Within r2SCAN, Sb solute atom at the Σ9 (221) symmetric tilt grain boundary about the [1-10] axis in body-centred cubic Mo (Mo substitutional site, 2.7 Å off the boundary plane, 1 solute/0.89 nm²) (remark: this method missed its lab check) is found to have a segregation energy ΔE_seg from a bulk Mo substitutional site (negative if bound) of -0.57 eV.
Sb at the Mo/TiN coincidence phase boundary, (110) plane of Mo against the Ti-terminated (111) plane of TiN (substituting at the Mo site of greatest compression, areal density one solute per 0.98 nm², 14:13 cell matching, rotation angle 0.8°, TiN in-plane strains of 0.2% and -2.7%) was studied in r2SCAN (remark: not checked against measurements; an idealized interface, with no sites tried inside the TiN), where its segregation energy ΔE_seg from a bulk Mo substitutional site (negative if bound) equals 0.04 eV.
silver at the coincidence-lattice interface between Mo(110) and bcc Ta(110) (substitutional solute on the most compressed Mo site, one solute atom per 0.63 nm² of interface, 9:8 surface-cell coincidence, in-plane rotation of 19.5°, in-plane strains of 1.1% and 1.1% in Ta) was studied in r2SCAN (remark: not checked against measurements; an idealized interface, with no sites tried inside the Ta; an atom of the conductor has entered the other material), where its segregation energy ΔE_seg from a bulk Mo substitutional site (negative if bound) equals 0.25 eV.